Computed values

| compound | system | functional | remark | result |
|---|---|---|---|---|
| gas-phase reaction Zr(nPr)4 → ZrH(nPr)3 + propene | - | PBE0-D3(BJ)//ωB97M-V | not checked against measurements; the saddle lies below the separated products | enthalpy of activation at 298 K (one step) 93.9 kJ mol⁻¹ |
| InN (0001) face covered with adsorbed hydrogen | reaction Mg(C5H5)2(g) + H* → MgC5H5* + C5H6(g) (exchange with a surface group; the molecule's C atom bonds to the surface group's H atom, and the rest of the molecule stays on the surface) at a surface In atom, 75% H coverage of the top-layer atoms, lateral cell area 1.30 nm² | HSE06-D3(BJ)//r²SCAN+rVV10 | not checked against measurements | E$_{a}$ (relative to an intermediate) 1.37 eV; E$_{TS}$ relative to separated reactants -0.19 eV; barrier for the back reaction out of an intermediate 1.01 eV; maximum uphill energy along the full pathway through desorption, from any state to any later one 1.37 eV |
| otherwise H-covered Si(001)-2×1 | band of the umbrella of SiH3 bonded to Si (2 modes per cell) at the reacting site after the step Si2H6(g) → SiH3* + SiH3* (at the two atoms of one dimer (bare Si and bare Si)), 2.4 nm² cell | GGA-PBEsol | not checked against measurements; the product may have lower forms | IR intensity per cell with the field normal to the surface 170 km/mol |
| dicobalt hexacarbonyl tert-butylacetylene adsorbed on bare Co(0001) | adsorbed as the whole molecule, 0.68 per square nanometre | r²SCAN+rVV10 | - | minimum Co_ads–Co_surf bond length 2.42 Å; shortest bond from adsorbate C to surface Co 1.95 Å; shortest bond from adsorbate O to surface Co 2.13 Å; shortest bond from adsorbate H to surface Co 1.62 Å; largest Co-C bond length change, adsorbed minus free molecule 0.320 Å; largest Co-Co bond length change upon adsorption 0.180 Å |
| Mo(NH)F$_{4}$(ad) → MoNF$_{4}$(ad) + H(ad) on β-Mo$_{2}$N(001) (Mo/N-terminated) | - | harmonic transition-state theory on rev-vdW-DF2 | this method missed its lab check on barriers | log10(k$_{1}$/s⁻¹), forward step, T = 200 °C 0.7; log10(k$_{1}$/s⁻¹), forward step, T = 300 °C 3.0; log10(k$_{1}$/s⁻¹), forward step, T = 400 °C 4.6; log10 of the site-normalized backward rate constant in s⁻¹ at unit coverages, 300 °C 2.8 |
| beta-silicon nitride | titanium–vacancy defect pair (Ti$_{\mathrm{Si}}$–V$_{\mathrm{N}}$), charge 0, spin 1/2, on the N site with 3 Si at a mean 1.73 Å, about Cs symmetry, nucleus: Si with 4 N at 1.71 to 1.74 Å, 3.17 Å from the atom with the most spin, mean of 2 alike | HSE06 | - | net unpaired spin inside the atomic Voronoi polyhedron 0.001 electrons; spin-up minus spin-down s occupation in the atom's PAW sphere 0.001 electrons |
| gas-phase reaction MoCl$_{4}$I⁻ → MoCl$_{3}$I⁻ + Cl | - | ωB97M-V//ωB97X-D3(BJ) | not checked against measurements | 0 K dissociation energy 3.12 eV |
| single Sn atom on bicrystalline freestanding monolayer h-BN, 21.8° tilt boundary, 5-7 ring structure with N-N bonds | - | r²SCAN+rVV10 | not checked against measurements | out-of-plane diffusion barrier across the sheet from the top side, from the landing site 4.04 eV; out-of-plane diffusion barrier across the sheet from the bottom side, from the landing site 4.04 eV |